Calculated properties

Within HSE06-D3(BJ)//r²SCAN+rVV10, the reaction BH2* → BH* + H* (decomposition of an adsorbed fragment; the group's H moves to a surface Ge atom that is three or more bonds from its site, and its B atom bonds to a surface Ge atom that is bonded to its site) at the two atoms of one dimer (Ge-BH2 and Ge-H) on otherwise clean Ge(001)-2×1 at ε∥ = +1.5% (2.64 nm² surface cell) (remark: not checked against measurements; the surface rearranged as it relaxed) is found to have a reaction energy ΔE of 0.59 eV and a reaction energy to the product, at the best site found of 0.19 eV.
Within r²SCAN + a Boltzmann-Landauer line model, a polycrystalline CsCl-prototype RuAl wire with a 1-nm nonconductive liner (trench twice as deep as wide, 295 K, diffuse walls, no grain boundaries) (remark: not checked against measurements; some of the line model's inputs missed their lab checks) is found to have a per-length wire resistance in a 12 nm wide trench of 462 Ω/μm.
Within r²SCAN+rVV10, atomic F adsorbed on α-quartz SiO2(0001) with 9.7 F per nm² (coverage of 0.70 nm⁻²) (remark: not checked against measurements; a bond of the surface opens) is found to have a binding energy to the surface (negative if bound) of -0.95 eV and an adsorption energy using one-half the total energy of free F$_2$ as the zero of -0.09 eV.
The reaction Ru(tmm)(CO)3 → Ru(tmm)(CO)2* + CO* (Ru(tmm)(CO)3 = tricarbonyl(trimethylenemethane)ruthenium) at a full inhibitor layer of N,N-dimethylaniline (bound by PhNMe2 → C8H10N* + ½ H2; 1.9 per nm²), less one molecule per cell, on clean (0001) facet of Ru (at a gas pressure of 10 Pa, in a 1.57 nm² simulation cell) was studied in transition-state theory on rev-vdW-DF2//r²SCAN+rVV10 (remark: not checked against measurements; with estimated vibrations), where its log10 of the back-reaction rate constant in s⁻¹ at 250 °C equals 10.7 and its log10 of the probability of reaction per gas-surface collision at 250 °C equals 0.0.
Within PBE0-D3(BJ), the gas-phase reaction RuCp(SiH3)(CO)2 → Ru(SiH3)(CO)2 + Cp is found to have a r$_{min}$(Ru–C), leaving ligand, reactant of 2.248 Å, a longest Ru-C(leaving ligand) distance in the reactant geometry of 2.275 Å, a summed Wiberg-Mayer bond order to the departing ligand of 1.11, a q$_{Bader}$(leaving ligand) in the reactant of -0.18 e and an unrelaxed electronic dissociation energy of 520 kJ mol⁻¹.
Within r²SCAN+rVV10 on rev-vdW-DF2 geometries, an ordered monolayer of the carboxylic acid C19H38O2 (R-COOH → RCOO* + ½ H2, R = octadecyl) on clean Au(111) single-crystal surface (remark: this kind of calculation missed its lab check; without the herringbone reconstruction) is found to have a most stable coverage by energy per molecule (among 3.92, 4.58 and 5.49) of 5.49 molecules/nm².
An inhibitor layer of aniline (bound by aniline → C6H6N* + H*, opening a bond of the surface) on Si(100)(2×1) saturated with one NH$_2$/H pair per dimer (all NH$_2$ on one side of the row) (1.18 nm² supercell) was studied in rev-vdW-DF2//r²SCAN+rVV10 (remark: r2SCAN+rVV10 missed its lab check on layers' densities and losses; this layer may not form), where its incremental reaction energy per molecule from 0 to 0.8 molecules per nm² equals -0.64 eV, its incremental reaction energy per molecule from 0.8 to 1.7 molecules per nm² equals -0.79 eV, its incremental reaction energy per molecule from 1.7 to 2.5 molecules per nm² equals -0.49 eV and its incremental reaction energy per molecule from 2.5 to 3.4 molecules per nm² equals 0.17 eV.
Within HSE06+D3(BJ)//r²SCAN+rVV10, Mo_4 cluster on monolayer MoTe$_2$ (non-reacted adsorption configuration) (remark: the same calculation in r2SCAN+rVV10 missed its lab check; the program warned about an electronic state) is found to have an energy of the heaped or upright form less the flat-lying form of -0.41 eV.
Within transition-state theory on r²SCAN+rVV10, the reaction SiH4(g) → SiH3* + H* (dissociative adsorption; SiH3 goes to the P atom and H to the Ga atom) at two bonded surface atoms (bare Ga and bare P) on adsorbate-free GaP(110) (1.25 nm² supercell) (remark: this method missed its lab check on barriers) is found to have a log10 of the pseudo-first-order rate constant (s⁻¹) for reaction of a free site with the gas at 1 Torr and 400 °C of -3.3, a log10 of the pseudo-first-order rate constant (s⁻¹) for reaction of a free site with the gas at 1 Torr and 550 °C of -2.2, a log10 of the pseudo-first-order rate constant (s⁻¹) for reaction of a free site with the gas at 1 Torr and 700 °C of -1.5, a log10 of the rate constant (s⁻¹) for reaction from the adsorbed state at 400 °C of 3.4, a log10 of the rate constant (s⁻¹) for reaction from the adsorbed state at 550 °C of 4.8 and a log10 of the rate constant (s⁻¹) for reaction from the adsorbed state at 700 °C of 5.8.
CH$_3$CH$_2$CH$_2$CH$_3$* on Al/Ni-terminated NiAl(110) was studied in rev-vdW-DF2, where its adsorption zero-point energy difference, adsorbed minus free state equals 0 eV, its q$_{ads}$ (Bader) equals -0.07 e, its work-function difference between the surface with and without the adsorbate, one adsorbate per 0.94 nm² equals -0.18 eV and its highest harmonic wavenumber of the adsorbate equals 2997 1/cm.
The reaction aniline → NHPh* + H* (by N-H scission) on clean (110) facet of Mo (1.12 nm² supercell) was studied in rev-vdW-DF2//r²SCAN+rVV10 (remark: not checked against measurements), where its reaction energy from the separated reactants to the adsorbed products, with the surface annealed equals -3.34 eV.
Within r²SCAN with HSE06 band edges + a hydrogenic model with r²SCAN's band mass, arsenic-site iodine (I$_{\mathrm{As}}$) in gallium monoarsenide (remark: spin-orbit coupling matters here, and is left out) is found to have a (+2/+1) thermodynamic transition level above the valence band edge of 1.33 eV, a (+2/+1) thermodynamic transition level below the conduction band edge of 0.02 eV, a (+1/0) thermodynamic transition level above the valence band edge of 1.35 eV and a (+1/0) thermodynamic transition level below the conduction band edge of 0.01 eV.
the first transition state in the aqueous cleavage of the Si-O bond of SiF2-O in the ring SiF2O(SiH2O)2 (a cluster model of strained SiO2) by water (3 further explicit waters, in pure water, associative path; at this point: Si-O forms) was studied in ωB97M-V/SMD//B3LYP-D4, where its Wiberg index of the scissile Si–O bond to the leaving group equals 0.70, its partial charge on the central Si from IAO population analysis equals 2.01 e, its IAO charge on the leaving O equals -1.01 e and its Wiberg bond index of the forming Si–O bond equals 0.22.
An O atom (bonded to 1 In, 1 Ga and 2 Zn; 3.55 Å from the defect) at an O vacancy holding one H (charge +1; as H on metal; the missing O was bonded to 1 In and 3 Ga; nearest metals Ga at 2.0 Å, Ga at 2.3 Å, Ga at 2.4 Å, In at 2.5 Å and Ga at 3.7 Å) in glassy InGaZnO$_4$ was studied in HSE06 on r²SCAN geometries (remark: such values missed their lab check; a learned potential made the glass), where its oxygen-17 quadrupolar coupling C_Q equals 3.89 MHz.
aqueous-phase acidic hydrolysis of the silicon–nitrogen bond by H$_3$O⁺ in silicon nitride modeled as the SiH(OH)$_2$-NHSiH$_3$ cluster (3 added explicit waters, c(etchant) = 1 mol/L, along the associative path) was studied in ωB97M-V/SMD//B3LYP-D4 (remark: this method missed its lab check), where its G(reactant complex) − G(separated reactants) at 25 °C equals 28.9 kJ mol⁻¹, its free energy of the adduct intermediate relative to the isolated reactants at 25 °C equals 18.8 kJ mol⁻¹, its relative Gibbs energy of TS2 (Si-N cleavage and H transfer, 25 °C, separated reactants = 0) equals 28.5 kJ mol⁻¹ and its ΔG of the product complex vs. separated reactants (25 °C) equals -32.5 kJ mol⁻¹.
Within ωB97M-V/SMD//B3LYP-D4, the intermediate in the aqueous cleavage of the Si-C bond of Si(OH)3-CH2SiH3 (a cluster model of SiC or SiCO) by OH⁻ (2 further explicit waters, etchant at 1 mol/L, associative path; at this point: adduct) is found to have a Wiberg index of the scissile Si–C bond to the leaving group of 0.71, a partial charge on the central Si from IAO population analysis of 1.77 e and an IAO charge on the leaving C of -1.11 e.
Within RPA@PBEsol//r²SCAN+rVV10, AlMe2Cl adsorbed on amorphous HfO2 with 6.7 OH per nm² (coverage 0.84 × 10¹⁴ cm⁻², molecular state) (remark: not checked against measurements; one small patch, and a learned potential made the glass; counts from the monomer, though the vapour can be largely dimers) is found to have a binding energy to the surface (negative if bound) of -1.92 eV.
Within r²SCAN+rVV10//rev-vdW-DF2, the reaction ScCp3(g) + 6 [AlH(CH3)2]2(g) → Al3Sc(s) + 3 AlCp(g) + 6 Al(CH3)3(g) + 3 H2(g) + 6 CH4(g) (remark: this method missed its lab check, putting depositions too far uphill) is found to have an electronic contribution to the reaction energy of 4.67 eV, a Gibbs reaction energy at 200 °C, all gases at 1 bar each of -2.32 eV, a Gibbs reaction energy at 300 °C, all gases at 1 bar each of -3.75 eV and a Gibbs reaction energy at 400 °C, all gases at 1 bar each of -5.15 eV.
Within rev-vdW-DF2, SiHF$_3$ on Si-terminated RhSi(011) (MnP prototype, axes b < a < c) (remark: this method missed its lab check on binding energies) is found to have a ΔG of adsorption at 200 °C and a pressure of 10 Pa, harmonic adsorbate model of 0.85 eV, a ΔG of adsorption at 300 °C and a pressure of 10 Pa, harmonic adsorbate model of 1.06 eV and a ΔG of adsorption at 400 °C and a pressure of 10 Pa, harmonic adsorbate model of 1.27 eV.
The reaction MoCl5 → MoCl4* + Cl* at a full inhibitor layer of (dimethylamino)trimethylsilane (bound by SiMe3(NMe2) → SiC5H14N* + ½ H2; 1.8 per nm²), less one molecule per cell, on clean (111) facet of Pt (1.67 nm² supercell) was studied in r²SCAN+rVV10 (remark: an unconfirmed saddle), where its r‡(Mo–Cl) for the reacting atoms equals 3.47 Å, its r‡(Mo–Pt) for the reacting atoms equals 2.50 Å and its r‡(Cl–Pt) for the reacting atoms equals 2.32 Å.
Within RPBE//r²SCAN+rVV10, imidazole adsorbed on pristine TiN(100) (1.16 nm² supercell) (remark: not checked against measurements; its electronic state is in doubt) is found to have a molecular adsorption energy (negative if bound) of -0.27 eV.
SiHI* → SiI* + H* on the Si-terminated Mo$_5$Si$_3$(110) surface was studied in rev-vdW-DF2 (remark: not checked against measurements), where its ΔE of reaction with adsorbates at infinite separation equals -0.25 eV.
oxygen vacancy in 2:1:1 amorphous In-Ga-Zn oxide (In:Ga:Zn cation ratio) (171-atom model no. 1) was studied in DD-PBE0 + transition-state theory with r²SCAN prefactors (remark: a learned potential made the glass; not checked against measurements; corrected for the glass's own relaxation), where its log10(D [cm²/s]) (q = +2, T = 100 °C) equals -20.5, its log10(D [cm²/s]) (q = +2, T = 200 °C) equals -16.3, its log10(D [cm²/s]) (q = +2, T = 300 °C) equals -13.5 and its log10(D [cm²/s]) (q = +2, T = 400 °C) equals -11.5.
Within DFT (PBEsol), an aluminum vacancy defect (Vac$_{\mathrm{Al}}$) in Al$_2$La (space group Fd$\bar{3}$m) (remark: the same calculation in r2SCAN missed its lab check on diffusion in compounds) is found to have an effective defect formation energy in the stoichiometric compound at 300 °C of 1.48 eV.